Relaxed structures from a DFT study of the ligand transfer F* + HI → I* + HF, which hands I to a top Al atom (originally bonded to 5 F) on α-AlF3(01-12) at its fivefold site

They can include metastable forms and reference structures, such as a clean host or a free molecule. Learned potentials proposed many of the starting structures, and made any amorphous part.

A slab (Al48F144HI), relaxed in r2SCAN+rVV10 with the first 56 atoms held:
194
Lattice="13.872 0 0 0.5614 13.8607 0 0 0 25" pbc="T T F"
F 6.68 0.451 6
F 13.616 0.451 6.001
F 3.353 3.916 6
F 10.285 3.914 6.001
F 6.958 7.379 6.001
F 13.898 7.383 6
F 3.633 10.847 6
F 10.57 10.849 6.001
F 1.965 0.369 7.363
F 8.901 0.369 7.363
F 3.991 1.794 7.396
F 10.927 1.794 7.397
F 5.574 3.834 7.363
F 12.509 3.834 7.362
F 0.663 5.26 7.395
F 7.6 5.259 7.396
F 2.246 7.3 7.363
F 9.181 7.299 7.362
F 4.272 8.725 7.396
F 11.207 8.725 7.395
F 5.854 10.765 7.363
F 12.791 10.765 7.363
F 0.944 12.19 7.396
F 7.88 12.19 7.396
Al 0.153 0.141 7.579
Al 7.089 0.141 7.579
Al 3.762 3.606 7.579
Al 10.697 3.606 7.58
Al 0.434 7.072 7.579
Al 7.37 7.071 7.579
Al 4.042 10.536 7.579
Al 10.978 10.537 7.579
Al 3.605 0.18 7.966
Al 10.541 0.18 7.967
Al 0.277 3.646 7.966
Al 7.214 3.645 7.967
Al 3.886 7.111 7.966
Al 10.822 7.111 7.965
Al 0.559 10.576 7.966
Al 7.494 10.576 7.966
F 6.93 1.913 8.076
F 13.866 1.913 8.076
F 2.002 3.298 8.083
F 8.938 3.297 8.086
F 3.603 5.378 8.076
F 10.539 5.378 8.075
F 5.611 6.763 8.085
F 12.546 6.763 8.082
F 7.211 8.843 8.075
F 14.147 8.843 8.077
F 2.283 10.227 8.084
F 9.219 10.228 8.083
F 3.883 12.308 8.076
F 10.819 12.308 8.077
F 5.891 13.693 8.084
F 12.827 13.693 8.084
F 4.142 3.338 9.418
F 0.815 6.804 9.42
F 7.747 6.807 9.424
F 4.42 10.271 9.424
F 11.357 10.266 9.418
F 1.094 13.731 9.424
F 8.03 13.734 9.422
F 11.057 3.355 9.459
F 3.291 0.604 9.615
F 10.226 0.603 9.614
F 6.922 4.073 9.618
F 13.842 4.068 9.614
F 3.572 7.538 9.614
F 10.508 7.519 9.617
F 7.178 11.001 9.614
F 14.117 11.002 9.615
F 5.458 0.598 10.878
F 12.395 0.589 10.879
F 0.68 2.008 10.876
F 7.608 2.015 10.88
F 2.134 4.064 10.869
F 4.276 5.485 10.876
F 11.211 5.472 10.939
F 5.735 7.533 10.877
F 12.673 7.524 10.866
F 0.948 8.947 10.877
F 7.881 8.95 10.88
F 2.41 10.995 10.877
F 9.344 10.995 10.873
F 4.556 12.413 10.882
F 11.493 12.406 10.872
F 9.076 4.065 10.951
Al 0.275 0.275 11.14
Al 7.211 0.278 11.138
Al 3.883 3.744 11.133
Al 0.551 7.204 11.135
Al 7.487 7.209 11.142
Al 4.161 10.673 11.14
Al 11.097 10.669 11.131
Al 10.828 3.732 11.218
Al 3.744 0.282 11.35
Al 10.68 0.272 11.342
Al 0.424 3.74 11.347
Al 4.023 7.212 11.35
Al 0.697 10.674 11.349
Al 7.63 10.677 11.348
Al 7.353 3.747 11.356
Al 10.959 7.207 11.352
F 3.494 2.044 11.612
F 10.433 2.018 11.633
F 5.596 3.419 11.595
F 12.558 3.394 11.609
F 7.094 5.513 11.615
F 14.043 5.504 11.611
F 2.27 6.889 11.61
F 9.202 6.894 11.616
F 3.772 8.976 11.615
F 10.707 8.975 11.601
F 5.877 10.354 11.612
F 12.814 10.351 11.609
F 7.381 12.44 11.613
F 14.32 12.438 11.617
F 2.552 13.814 11.616
F 9.488 13.807 11.612
F 6.908 0.742 12.876
F 13.829 0.74 12.883
F 3.585 4.21 12.868
F 7.176 7.682 12.876
F 14.116 7.683 12.866
F 3.855 11.139 12.878
F 10.787 11.135 12.867
F 10.596 4.119 12.977
F 4.136 0.006 13.068
F 0.832 3.451 13.058
F 7.697 3.467 13.071
F 4.411 6.941 13.07
F 11.361 6.975 13.062
F 1.093 10.41 13.069
F 8.015 10.403 13.069
F 11.63 13.834 13.066
F 0.961 5.611 14.341
F 2.118 0.641 14.403
F 4.286 2.141 14.401
F 5.725 4.113 14.431
F 12.707 4.096 14.414
F 7.871 5.622 14.415
F 2.4 7.573 14.425
F 9.33 7.604 14.415
F 4.541 9.078 14.413
F 11.506 9.074 14.402
F 6.004 11.032 14.438
F 12.945 11.038 14.395
F 1.216 12.546 14.433
F 8.154 12.538 14.395
Al 0.378 0.425 14.53
Al 7.3 0.412 14.525
F 9.054 0.62 14.456
F 11.199 2.078 14.467
Al 3.99 3.881 14.517
Al 0.658 7.339 14.51
Al 7.592 7.355 14.524
Al 4.259 10.814 14.528
Al 11.205 10.795 14.508
Al 10.965 3.851 14.724
Al 3.881 0.402 14.905
Al 10.822 0.355 14.878
Al 0.579 3.876 14.887
Al 7.487 3.867 14.905
Al 4.162 7.328 14.913
Al 11.102 7.336 14.895
Al 0.831 10.788 14.909
Al 7.774 10.794 14.91
F 9.245 3.526 15.03
F 5.677 0.076 15.099
F 12.619 0.087 15.121
F 7.164 2.051 15.135
F 2.371 3.534 15.071
F 3.847 5.527 15.125
F 10.754 5.58 15.06
F 5.962 7.028 15.094
F 12.911 7.006 15.092
F 0.523 8.989 15.114
F 7.452 9.001 15.139
F 2.631 10.492 15.104
F 9.577 10.475 15.08
F 11.075 12.436 15.121
F 4.128 12.462 15.127
F 0.256 2.067 15.151
F 10.495 0.641 16.533
F 3.579 0.827 16.483
F 7.213 4.273 16.495
F 0.397 4.369 16.468
F 3.879 7.745 16.497
F 10.839 7.763 16.483
F 0.513 11.189 16.492
F 7.52 11.238 16.492
H 10.807 1.954 17.216
I 11.35 3.521 17.495

A slab (Al48F144HI), relaxed in r2SCAN+rVV10 with the first 56 atoms held:
194
Lattice="13.872 0 0 0.5614 13.8607 0 0 0 25" pbc="T T F"
F 6.68 0.451 6
F 13.616 0.451 6.001
F 3.353 3.916 6
F 10.285 3.914 6.001
F 6.958 7.379 6.001
F 13.898 7.383 6
F 3.633 10.847 6
F 10.57 10.849 6.001
F 1.965 0.369 7.363
F 8.901 0.369 7.363
F 3.991 1.794 7.396
F 10.927 1.794 7.397
F 5.574 3.834 7.363
F 12.509 3.834 7.362
F 0.663 5.26 7.395
F 7.6 5.259 7.396
F 2.246 7.3 7.363
F 9.181 7.299 7.362
F 4.272 8.725 7.396
F 11.207 8.725 7.395
F 5.854 10.765 7.363
F 12.791 10.765 7.363
F 0.944 12.19 7.396
F 7.88 12.19 7.396
Al 0.153 0.141 7.579
Al 7.089 0.141 7.579
Al 3.762 3.606 7.579
Al 10.697 3.606 7.58
Al 0.434 7.072 7.579
Al 7.37 7.071 7.579
Al 4.042 10.536 7.579
Al 10.978 10.537 7.579
Al 3.605 0.18 7.966
Al 10.541 0.18 7.967
Al 0.277 3.646 7.966
Al 7.214 3.645 7.967
Al 3.886 7.111 7.966
Al 10.822 7.111 7.965
Al 0.559 10.576 7.966
Al 7.494 10.576 7.966
F 6.93 1.913 8.076
F 13.866 1.913 8.076
F 2.002 3.298 8.083
F 8.938 3.297 8.086
F 3.603 5.378 8.076
F 10.539 5.378 8.075
F 5.611 6.763 8.085
F 12.546 6.763 8.082
F 7.211 8.843 8.075
F 14.147 8.843 8.077
F 2.283 10.227 8.084
F 9.219 10.228 8.083
F 3.883 12.308 8.076
F 10.819 12.308 8.077
F 5.891 13.693 8.084
F 12.827 13.693 8.084
F 4.142 3.339 9.419
F 0.814 6.804 9.421
F 7.748 6.807 9.425
F 4.421 10.27 9.423
F 11.356 10.266 9.421
F 1.094 13.732 9.423
F 8.028 13.733 9.422
F 11.061 3.353 9.452
F 3.292 0.603 9.615
F 10.228 0.6 9.615
F 6.917 4.073 9.617
F 13.842 4.07 9.614
F 3.574 7.537 9.615
F 10.509 7.521 9.618
F 7.181 10.999 9.615
F 14.117 11.002 9.615
F 5.457 0.598 10.877
F 12.395 0.589 10.879
F 0.68 2.01 10.875
F 7.605 2.015 10.878
F 2.134 4.065 10.87
F 9.074 4.064 10.937
F 4.277 5.484 10.879
F 11.213 5.475 10.927
F 5.737 7.533 10.88
F 12.674 7.525 10.872
F 0.948 8.947 10.877
F 7.883 8.948 10.883
F 2.41 10.994 10.877
F 9.345 10.993 10.879
F 4.556 12.412 10.882
F 11.492 12.404 10.875
Al 0.275 0.276 11.14
Al 7.21 0.277 11.137
Al 3.883 3.743 11.134
Al 0.552 7.205 11.136
Al 7.489 7.207 11.142
Al 4.161 10.673 11.14
Al 11.097 10.668 11.137
Al 10.827 3.733 11.203
Al 3.744 0.281 11.35
Al 10.68 0.271 11.347
Al 0.423 3.741 11.347
Al 0.697 10.675 11.349
Al 7.353 3.746 11.352
Al 4.024 7.212 11.351
Al 10.96 7.207 11.355
Al 7.631 10.676 11.351
F 3.493 2.044 11.612
F 10.433 2.022 11.627
F 5.596 3.419 11.596
F 12.556 3.399 11.609
F 7.096 5.512 11.613
F 14.043 5.506 11.613
F 2.271 6.889 11.611
F 9.205 6.891 11.618
F 3.773 8.975 11.615
F 10.709 8.974 11.607
F 12.815 10.35 11.611
F 5.877 10.353 11.612
F 7.381 12.438 11.613
F 14.321 12.438 11.617
F 2.552 13.814 11.614
F 9.486 13.808 11.61
F 6.903 0.738 12.874
F 13.836 0.745 12.879
F 3.585 4.209 12.871
F 7.182 7.676 12.879
F 14.116 7.682 12.868
F 3.853 11.137 12.878
F 10.79 11.127 12.878
F 10.586 4.147 12.953
F 4.134 0.005 13.068
F 0.833 3.459 13.06
F 7.696 3.465 13.067
F 4.414 6.944 13.071
F 11.357 6.977 13.072
F 1.09 10.406 13.068
F 8.018 10.403 13.071
F 11.63 13.822 13.064
F 2.121 0.638 14.413
F 9.053 0.619 14.428
F 4.28 2.141 14.4
F 11.219 2.087 14.373
F 5.725 4.107 14.442
F 12.707 4.1 14.414
F 0.963 5.614 14.361
F 7.869 5.614 14.411
F 2.402 7.578 14.419
F 9.332 7.587 14.441
F 4.544 9.077 14.424
F 6.003 11.033 14.423
F 12.943 11.034 14.404
F 1.221 12.544 14.415
F 8.152 12.535 14.41
Al 0.378 0.423 14.527
Al 7.306 0.411 14.522
Al 3.99 3.879 14.519
Al 0.662 7.346 14.511
Al 7.591 7.347 14.527
F 11.49 9.075 14.454
Al 4.26 10.814 14.527
Al 11.201 10.808 14.526
Al 10.963 3.832 14.676
Al 3.884 0.4 14.907
Al 10.825 0.381 14.885
Al 0.578 3.874 14.891
Al 7.492 3.858 14.903
Al 4.162 7.327 14.915
Al 11.102 7.32 14.91
Al 0.832 10.795 14.907
Al 7.767 10.792 14.912
F 9.253 3.512 15.013
F 5.679 0.078 15.094
F 12.626 0.086 15.108
F 7.167 2.049 15.133
F 0.26 2.069 15.146
F 2.37 3.541 15.082
F 3.848 5.527 15.121
F 10.768 5.55 15.073
F 5.962 7.024 15.101
F 12.915 7.007 15.095
F 0.525 8.993 15.121
F 7.454 8.995 15.132
F 2.632 10.491 15.1
F 9.57 10.487 15.094
F 11.078 12.45 15.143
F 4.131 12.461 15.131
F 3.593 0.827 16.487
F 10.529 0.794 16.485
F 7.236 4.266 16.496
F 0.37 4.356 16.476
F 3.869 7.735 16.5
F 10.846 7.688 16.515
F 0.53 11.211 16.488
F 7.485 11.212 16.495
I 11.324 3.357 17.484
H 11.902 4.847 17.769

A slab (Al48F144HI), relaxed in r2SCAN+rVV10 with the first 56 atoms held:
194
Lattice="13.872 0 0 0.5614 13.8607 0 0 0 25" pbc="T T F"
F 6.68 0.451 6
F 13.616 0.451 6.001
F 3.353 3.916 6
F 10.285 3.914 6.001
F 6.958 7.379 6.001
F 13.898 7.383 6
F 3.633 10.847 6
F 10.57 10.849 6.001
F 1.965 0.369 7.363
F 8.901 0.369 7.363
F 3.991 1.794 7.396
F 10.927 1.794 7.397
F 5.574 3.834 7.363
F 12.509 3.834 7.362
F 0.663 5.26 7.395
F 7.6 5.259 7.396
F 2.246 7.3 7.363
F 9.181 7.299 7.362
F 4.272 8.725 7.396
F 11.207 8.725 7.395
F 5.854 10.765 7.363
F 12.791 10.765 7.363
F 0.944 12.19 7.396
F 7.88 12.19 7.396
Al 0.153 0.141 7.579
Al 7.089 0.141 7.579
Al 3.762 3.606 7.579
Al 10.697 3.606 7.58
Al 0.434 7.072 7.579
Al 7.37 7.071 7.579
Al 4.042 10.536 7.579
Al 10.978 10.537 7.579
Al 3.605 0.18 7.966
Al 10.541 0.18 7.967
Al 0.277 3.646 7.966
Al 7.214 3.645 7.967
Al 3.886 7.111 7.966
Al 10.822 7.111 7.965
Al 0.559 10.576 7.966
Al 7.494 10.576 7.966
F 6.93 1.913 8.076
F 13.866 1.913 8.076
F 2.002 3.298 8.083
F 8.938 3.297 8.086
F 3.603 5.378 8.076
F 10.539 5.378 8.075
F 5.611 6.763 8.085
F 12.546 6.763 8.082
F 7.211 8.843 8.075
F 14.147 8.843 8.077
F 2.283 10.227 8.084
F 9.219 10.228 8.083
F 3.883 12.308 8.076
F 10.819 12.308 8.077
F 5.891 13.693 8.084
F 12.827 13.693 8.084
F 4.142 3.336 9.422
F 11.075 3.34 9.422
F 7.752 6.806 9.421
F 4.424 10.268 9.421
F 11.354 10.271 9.424
F 1.094 13.732 9.418
F 8.028 13.735 9.424
F 0.798 6.819 9.451
F 3.293 0.605 9.615
F 10.225 0.603 9.615
F 6.898 4.069 9.615
F 13.836 4.066 9.614
F 3.579 7.536 9.614
F 10.526 7.535 9.618
F 7.181 11.001 9.615
F 14.115 10.987 9.616
F 5.456 0.598 10.879
F 12.39 0.599 10.874
F 0.668 2.01 10.871
F 7.602 2.017 10.882
F 2.132 4.056 10.873
F 9.063 4.062 10.874
F 4.289 5.477 10.877
F 11.214 5.482 10.886
F 5.745 7.531 10.872
F 12.682 7.529 10.937
F 0.948 8.939 10.928
F 7.885 8.949 10.883
F 2.411 10.989 10.865
F 9.344 10.997 10.877
F 4.556 12.411 10.88
F 11.489 12.413 10.884
Al 0.271 0.274 11.133
Al 7.208 0.278 11.14
Al 3.881 3.741 11.139
Al 10.817 3.743 11.138
Al 7.493 7.208 11.137
Al 4.16 10.67 11.136
Al 11.096 10.673 11.142
Al 0.563 7.197 11.203
Al 0.417 3.736 11.347
Al 7.35 3.747 11.349
Al 4.032 7.207 11.344
Al 0.696 10.673 11.349
Al 3.743 0.279 11.35
Al 10.678 0.281 11.351
Al 10.964 7.212 11.359
Al 7.632 10.678 11.35
F 3.495 2.042 11.616
F 10.427 2.043 11.613
F 5.598 3.42 11.614
F 12.533 3.412 11.608
F 7.102 5.51 11.613
F 14.041 5.487 11.623
F 2.294 6.866 11.611
F 9.207 6.886 11.606
F 3.781 8.97 11.615
F 10.704 8.977 11.616
F 5.878 10.353 11.611
F 12.811 10.357 11.615
F 7.381 12.441 11.615
F 14.315 12.44 11.598
F 2.55 13.815 11.609
F 9.485 13.818 11.613
F 6.903 0.743 12.879
F 13.834 0.734 12.869
F 3.57 4.21 12.878
F 10.497 4.207 12.871
F 7.194 7.673 12.878
F 3.851 11.138 12.872
F 10.779 11.138 12.878
F 0.309 7.598 12.953
F 4.135 0.006 13.069
F 11.062 0.007 13.072
F 0.819 3.438 13.06
F 7.735 3.474 13.07
F 4.454 6.933 13.059
F 11.313 6.942 13.082
F 1.103 10.446 13.058
F 8.02 10.41 13.07
F 2.12 0.636 14.41
F 9.053 0.637 14.432
F 4.258 2.146 14.405
F 11.201 2.142 14.404
F 5.72 4.097 14.428
F 12.658 4.095 14.369
F 0.956 5.561 14.403
F 7.871 5.609 14.404
F 2.445 7.58 14.38
F 4.568 9.081 14.41
F 11.476 9.082 14.44
F 6.005 11.044 14.413
F 12.933 11.066 14.397
F 1.231 12.543 14.419
F 8.152 12.543 14.422
Al 0.376 0.411 14.515
Al 7.31 0.42 14.528
Al 3.974 3.882 14.527
Al 10.918 3.879 14.515
Al 7.594 7.346 14.528
F 9.334 7.564 14.473
Al 4.262 10.817 14.52
Al 11.197 10.819 14.526
Al 0.706 7.311 14.678
Al 3.88 0.401 14.908
Al 10.821 0.4 14.915
Al 0.545 3.849 14.888
Al 7.49 3.864 14.91
Al 4.179 7.333 14.879
Al 11.109 7.323 14.922
Al 0.828 10.799 14.891
Al 7.766 10.797 14.911
F 0.489 9.037 15.032
F 5.681 0.097 15.097
F 12.62 0.085 15.09
F 0.245 2.05 15.115
F 7.181 2.065 15.133
F 2.353 3.556 15.122
F 9.289 3.552 15.089
F 3.859 5.535 15.129
F 10.79 5.513 15.141
F 5.969 7.021 15.105
F 12.879 6.991 15.065
F 7.455 8.997 15.121
F 2.64 10.482 15.098
F 9.565 10.492 15.099
F 4.133 12.461 15.129
F 11.061 12.464 15.141
F 3.594 0.822 16.49
F 10.551 0.837 16.497
F 0.172 4.2 16.478
F 7.207 4.289 16.492
F 10.862 7.716 16.522
F 3.897 7.756 16.479
F 0.539 11.197 16.482
F 7.468 11.2 16.496
I 1.301 7.053 17.479
H 13.69 6.47 17.788

A slab (Al48F143I), relaxed in r2SCAN+rVV10 with the first 56 atoms held:
192
Lattice="13.872 0 0 0.5614 13.8607 0 0 0 25" pbc="T T F"
F 6.68 0.451 6
F 13.616 0.451 6.001
F 3.353 3.916 6
F 10.285 3.914 6.001
F 6.958 7.379 6.001
F 13.898 7.383 6
F 3.633 10.847 6
F 10.57 10.849 6.001
F 1.965 0.369 7.363
F 8.901 0.369 7.363
F 3.991 1.794 7.396
F 10.927 1.794 7.397
F 5.574 3.834 7.363
F 12.509 3.834 7.362
F 0.663 5.26 7.395
F 7.6 5.259 7.396
F 2.246 7.3 7.363
F 9.181 7.299 7.362
F 4.272 8.725 7.396
F 11.207 8.725 7.395
F 5.854 10.765 7.363
F 12.791 10.765 7.363
F 0.944 12.19 7.396
F 7.88 12.19 7.396
Al 0.153 0.141 7.579
Al 7.089 0.141 7.579
Al 3.762 3.606 7.579
Al 10.697 3.606 7.58
Al 0.434 7.072 7.579
Al 7.37 7.071 7.579
Al 4.042 10.536 7.579
Al 10.978 10.537 7.579
Al 3.605 0.18 7.966
Al 10.541 0.18 7.967
Al 0.277 3.646 7.966
Al 7.214 3.645 7.967
Al 3.886 7.111 7.966
Al 10.822 7.111 7.965
Al 0.559 10.576 7.966
Al 7.494 10.576 7.966
F 6.93 1.913 8.076
F 13.866 1.913 8.076
F 2.002 3.298 8.083
F 8.938 3.297 8.086
F 3.603 5.378 8.076
F 10.539 5.378 8.075
F 5.611 6.763 8.085
F 12.546 6.763 8.082
F 7.211 8.843 8.075
F 14.147 8.843 8.077
F 2.283 10.227 8.084
F 9.219 10.228 8.083
F 3.883 12.308 8.076
F 10.819 12.308 8.077
F 5.891 13.693 8.084
F 12.827 13.693 8.084
F 4.136 3.338 9.42
F 11.064 3.357 9.444
F 0.81 6.806 9.426
F 7.748 6.81 9.425
F 4.422 10.269 9.423
F 11.352 10.264 9.427
F 1.096 13.728 9.419
F 8.027 13.732 9.421
F 3.299 0.604 9.616
F 10.222 0.6 9.607
F 6.909 4.079 9.612
F 13.845 4.067 9.617
F 3.574 7.536 9.616
F 10.516 7.527 9.621
F 7.186 11.001 9.617
F 14.119 10.996 9.617
F 5.464 0.603 10.885
F 12.395 0.585 10.881
F 0.681 2.008 10.873
F 7.603 2.017 10.868
F 2.13 4.061 10.879
F 9.069 4.071 10.924
F 4.273 5.482 10.881
F 11.217 5.482 10.911
F 5.737 7.534 10.88
F 12.674 7.528 10.89
F 0.948 8.943 10.89
F 7.885 8.951 10.883
F 2.412 10.99 10.878
F 9.349 10.996 10.894
F 4.563 12.409 10.879
F 11.491 12.4 10.859
Al 0.281 0.273 11.132
Al 7.214 0.28 11.136
Al 3.878 3.741 11.137
Al 0.552 7.2 11.146
Al 7.489 7.211 11.144
Al 4.164 10.671 11.139
Al 11.1 10.668 11.148
Al 10.823 3.742 11.192
Al 3.751 0.278 11.35
Al 10.677 0.268 11.326
Al 7.347 3.75 11.342
Al 0.419 3.736 11.357
Al 4.025 7.21 11.352
Al 10.961 7.207 11.367
Al 0.699 10.671 11.352
Al 7.634 10.678 11.353
F 3.493 2.039 11.616
F 10.419 2.023 11.589
F 5.59 3.42 11.591
F 12.55 3.396 11.606
F 7.092 5.516 11.61
F 14.042 5.501 11.62
F 2.271 6.886 11.613
F 9.204 6.893 11.62
F 3.775 8.974 11.616
F 10.711 8.976 11.624
F 5.881 10.353 11.615
F 12.818 10.353 11.618
F 7.38 12.442 11.616
F 14.326 12.436 11.616
F 2.561 13.806 11.608
F 9.486 13.807 11.601
F 6.948 0.748 12.884
F 13.854 0.742 12.865
F 3.575 4.205 12.875
F 10.586 4.197 12.93
F 7.182 7.689 12.881
F 14.119 7.662 12.885
F 3.853 11.138 12.876
F 10.806 11.143 12.9
F 11.587 13.758 13.039
F 4.169 -0.001 13.062
F 0.817 3.459 13.077
F 7.68 3.462 13.052
F 4.416 6.937 13.072
F 11.349 6.963 13.093
F 1.09 10.402 13.074
F 8.03 10.406 13.074
F 11.185 2.064 14.052
F 2.158 0.633 14.358
F 4.287 2.141 14.404
F 5.713 4.113 14.428
F 0.929 5.594 14.427
F 7.84 5.617 14.384
F 9.333 7.544 14.447
F 2.394 7.555 14.416
F 4.545 9.072 14.405
F 6.01 11.025 14.412
F 12.952 11.05 14.42
F 1.265 12.531 14.414
F 8.158 12.549 14.38
Al 0.427 0.405 14.5
Al 7.31 0.418 14.541
Al 3.98 3.879 14.524
F 12.69 4.009 14.467
Al 0.652 7.333 14.534
Al 7.589 7.352 14.529
F 11.467 9.091 14.491
Al 4.267 10.808 14.523
F 9.079 0.611 14.593
Al 10.946 3.768 14.637
Al 11.214 10.837 14.556
Al 10.888 0.441 14.815
Al 3.899 0.396 14.899
Al 0.565 3.839 14.939
Al 7.474 3.873 14.886
Al 4.158 7.327 14.913
Al 11.094 7.284 14.943
Al 0.847 10.785 14.914
Al 7.773 10.806 14.906
F 12.647 0.054 15.012
F 9.233 3.534 14.956
F 5.69 0.078 15.11
F 7.16 2.061 15.124
F 2.368 3.537 15.099
F 3.848 5.528 15.13
F 10.817 5.476 15.144
F 5.961 7.043 15.109
F 12.902 7.02 15.117
F 0.532 8.989 15.13
F 7.486 9.006 15.136
F 2.644 10.479 15.106
F 9.58 10.556 15.121
F 4.144 12.455 15.123
F 0.297 2.02 15.154
F 11.125 12.519 15.213
F 3.574 0.814 16.474
F 0.325 4.261 16.527
F 7.229 4.28 16.479
F 10.798 7.689 16.526
F 3.861 7.755 16.491
F 0.544 11.223 16.489
F 7.48 11.257 16.48
I 10.981 1.918 17.038

A slab (Al48F144HI), relaxed in r2SCAN+rVV10 with the first 56 atoms held:
194
Lattice="13.872 0 0 0.5614 13.8607 0 0 0 25" pbc="T T F"
F 6.68 0.451 6
F 13.616 0.451 6.001
F 3.353 3.916 6
F 10.285 3.914 6.001
F 6.958 7.379 6.001
F 13.898 7.383 6
F 3.633 10.847 6
F 10.57 10.849 6.001
F 1.965 0.369 7.363
F 8.901 0.369 7.363
F 3.991 1.794 7.396
F 10.927 1.794 7.397
F 5.574 3.834 7.363
F 12.509 3.834 7.362
F 0.663 5.26 7.395
F 7.6 5.259 7.396
F 2.246 7.3 7.363
F 9.181 7.299 7.362
F 4.272 8.725 7.396
F 11.207 8.725 7.395
F 5.854 10.765 7.363
F 12.791 10.765 7.363
F 0.944 12.19 7.396
F 7.88 12.19 7.396
Al 0.153 0.141 7.579
Al 7.089 0.141 7.579
Al 3.762 3.606 7.579
Al 10.697 3.606 7.58
Al 0.434 7.072 7.579
Al 7.37 7.071 7.579
Al 4.042 10.536 7.579
Al 10.978 10.537 7.579
Al 3.605 0.18 7.966
Al 10.541 0.18 7.967
Al 0.277 3.646 7.966
Al 7.214 3.645 7.967
Al 3.886 7.111 7.966
Al 10.822 7.111 7.965
Al 0.559 10.576 7.966
Al 7.494 10.576 7.966
F 6.93 1.913 8.076
F 13.866 1.913 8.076
F 2.002 3.298 8.083
F 8.938 3.297 8.086
F 3.603 5.378 8.076
F 10.539 5.378 8.075
F 5.611 6.763 8.085
F 12.546 6.763 8.082
F 7.211 8.843 8.075
F 14.147 8.843 8.077
F 2.283 10.227 8.084
F 9.219 10.228 8.083
F 3.883 12.308 8.076
F 10.819 12.308 8.077
F 5.891 13.693 8.084
F 12.827 13.693 8.084
F 4.139 3.341 9.424
F 11.074 3.344 9.427
F 0.809 6.799 9.423
F 7.749 6.807 9.424
F 4.424 10.263 9.42
F 11.356 10.264 9.42
F 8.029 13.734 9.42
F 1.078 13.75 9.454
F 3.3 0.604 9.615
F 10.242 0.612 9.613
F 6.902 4.072 9.615
F 13.843 4.057 9.621
F 3.572 7.534 9.615
F 10.511 7.535 9.615
F 7.184 10.998 9.616
F 14.108 11.003 9.608
F 5.463 0.6 10.871
F 12.402 0.597 10.933
F 0.672 2.012 10.928
F 7.604 2.018 10.882
F 2.129 4.062 10.882
F 9.065 4.069 10.885
F 4.274 5.481 10.885
F 11.211 5.485 10.881
F 5.737 7.53 10.877
F 12.673 7.53 10.887
F 0.944 8.938 10.857
F 7.886 8.948 10.882
F 2.411 10.981 10.873
F 9.35 10.995 10.883
F 4.57 12.403 10.87
F 11.494 12.409 10.866
Al 7.209 0.278 11.138
Al 3.879 3.738 11.143
Al 10.817 3.744 11.147
Al 0.552 7.203 11.141
Al 7.489 7.208 11.14
Al 4.167 10.671 11.133
Al 11.101 10.673 11.133
Al 0.284 0.272 11.209
Al 10.68 0.281 11.343
Al 4.024 7.209 11.349
Al 0.694 10.665 11.323
Al 3.753 0.274 11.351
Al 0.417 3.741 11.365
Al 7.351 3.747 11.351
Al 10.959 7.21 11.352
Al 7.635 10.677 11.351
F 3.499 2.038 11.617
F 10.423 2.046 11.612
F 5.597 3.423 11.61
F 12.533 3.426 11.617
F 7.1 5.512 11.614
F 14.037 5.512 11.616
F 2.27 6.89 11.615
F 9.205 6.89 11.614
F 3.777 8.974 11.614
F 10.709 8.975 11.614
F 5.882 10.347 11.615
F 12.815 10.343 11.606
F 7.382 12.437 11.614
F 14.322 12.412 11.62
F 2.574 13.789 11.608
F 9.485 13.812 11.592
F 6.912 0.737 12.879
F 3.574 4.209 12.878
F 10.519 4.22 12.884
F 7.179 7.678 12.877
F 14.124 7.683 12.887
F 3.852 11.138 12.868
F 10.82 11.141 12.877
F 0.037 0.696 12.954
F 1.064 10.31 13.041
F 0.809 3.505 13.084
F 7.733 3.476 13.069
F 4.416 6.943 13.071
F 11.349 6.935 13.072
F 8.038 10.406 13.069
F 11.586 13.843 13.052
F 4.739 13.851 13.059
F 1.214 12.455 14.232
F 11.182 2.137 14.348
F 2.169 0.618 14.362
F 9.058 0.644 14.408
F 4.284 2.147 14.399
F 5.724 4.112 14.421
F 12.659 4.095 14.443
F 0.938 5.621 14.444
F 7.865 5.615 14.404
F 2.4 7.589 14.409
F 9.332 7.563 14.424
F 4.567 9.08 14.408
F 11.479 9.073 14.377
F 6.025 11.042 14.393
F 8.174 12.541 14.418
Al 7.312 0.418 14.533
Al 3.983 3.88 14.527
Al 10.921 3.88 14.538
Al 7.588 7.349 14.525
Al 0.663 7.353 14.536
Al 4.29 10.816 14.508
Al 11.19 10.802 14.527
F 12.953 10.999 14.547
Al 0.438 0.357 14.684
Al 0.877 10.78 14.812
Al 3.889 0.402 14.9
Al 10.82 0.403 14.878
Al 0.555 3.844 14.931
Al 7.485 3.868 14.911
Al 4.166 7.33 14.908
Al 11.097 7.329 14.908
Al 7.777 10.797 14.909
F 12.571 0.041 14.985
F 5.691 0.081 15.097
F 0.25 2.067 15.12
F 7.18 2.067 15.125
F 2.364 3.555 15.109
F 9.283 3.576 15.076
F 3.851 5.536 15.125
F 10.801 5.536 15.142
F 5.962 7.028 15.105
F 12.905 7.059 15.103
F 7.462 8.997 15.125
F 2.65 10.472 15.071
F 9.573 10.473 15.105
F 4.144 12.445 15.136
F 11.051 12.453 15.116
F 0.557 9.021 15.189
F 0.728 11.404 16.448
F 1.302 13.65 16.411
F 3.622 0.822 16.484
F 0.275 4.284 16.509
F 7.201 4.294 16.491
F 3.858 7.768 16.483
F 10.823 7.789 16.482
F 7.474 11.211 16.489
H 1.042 12.639 16.548
I 10.455 1.07 17.322
